Formula; Symmetry; Method; Mean bond length between the As site and its 6 nearest neighbours [Å]
Sn2AsTeSe3; C2; DFT-r2SCAN; 2.862
Ga3In5As8; C2/m, monoclinic; DFT-r2SCAN; 2.779
C2H5F6N2As; P2_1/c, monoclinic; r2SCAN+D3(BJ); 1.740
Y6CAs2S3; C2/m; DFT-r2SCAN; 2.816
As3Se2S2; C2/m; DFT-r2SCAN; 2.734
arsenic(V) oxide (As2O5); C2/c, monoclinic; DFT-r2SCAN; 1.947
La5ScAs6; C2/m; DFT-r2SCAN; 3.047
Cd2Ag3AsO6; C2/m, monoclinic; DFT-r2SCAN; 1.860